Compound; Space group; System; Method; Remark; Result
Sr2H2(BH4)I; Pmm2; wavelength: 1064; crystal optics for second-harmonic generation (r²SCAN's bands, shifted to HSE06's gap); -; "Δn at 1064 nm 0.021; minimum phase-matchable second-harmonic wavelength λ_SH 938 nm"
NaNbTe2; R3m; -; an independent-particle absorption spectrum (r²SCAN+rVV10, shifted to G0W0's gap); on G0W0's gap; "Δn at 1064 nm 2.214; index of refraction at 1064 nm 4.81"
lanthanum oxide fluoride; F-43m; wavelength: 1064; crystal optics for second-harmonic generation (r²SCAN's bands, shifted to HSE06's gap); -; Δn at 1064 nm 0.000
Sr2ZnWN4; I-4; wavelength: 1064; crystal optics for second-harmonic generation (r²SCAN's bands, shifted to HSE06's gap); -; "Δn at 1064 nm 0.110; minimum phase-matchable second-harmonic wavelength λ_SH 491 nm"
Sr2H2(BH4)Br; R3m; wavelength: 1064; crystal optics for second-harmonic generation (r²SCAN's bands, shifted to HSE06's gap); -; "Δn at 1064 nm 0.056; minimum phase-matchable second-harmonic wavelength λ_SH 401 nm"
Li2CaTiO4; I-42m; wavelength: 1064; crystal optics for second-harmonic generation (PBE's bands, shifted to HSE06's gap); -; "Δn at 1064 nm 0.017; minimum phase-matchable second-harmonic wavelength λ_SH 855 nm"
RbSn(CO3)F; P3m1; wavelength: 1064; crystal optics for second-harmonic generation (PBE's bands, shifted to HSE06's gap); -; "Δn at 1064 nm 0.240; minimum phase-matchable second-harmonic wavelength λ_SH 310 nm"
gallium orthovanadate; I-4; wavelength: 1064; crystal optics for second-harmonic generation (r²SCAN's bands, shifted to HSE06's gap); -; Δn at 1064 nm 0.013
tetragonal lead(II) titanate; P4mm; wavelength: 1064; crystal optics for second-harmonic generation (r²SCAN's bands, shifted to HSE06's gap); -; "Δn at 1064 nm 0.058; minimum phase-matchable second-harmonic wavelength λ_SH 632 nm"
KNaTeO3; R3c; wavelength: 1064; crystal optics for second-harmonic generation (r²SCAN+rVV10's bands, shifted to HSE06's gap); -; "Δn at 1064 nm 0.039; minimum phase-matchable second-harmonic wavelength λ_SH 441 nm"
Ca(IO3)(OH); P1; wavelength: 1064; crystal optics for second-harmonic generation (r²SCAN+rVV10's bands, shifted to HSE06's gap); -; "Δn at 1064 nm 0.218; minimum phase-matchable second-harmonic wavelength λ_SH 265 nm"
LiBaSb; P63/mmc; -; an independent-particle absorption spectrum (r²SCAN+rVV10, shifted to G0W0's gap); -; "Δn at 1064 nm 0.175; index of refraction at 1064 nm 2.92; calculated energy of the absorption threshold above the fundamental gap 0.22 eV"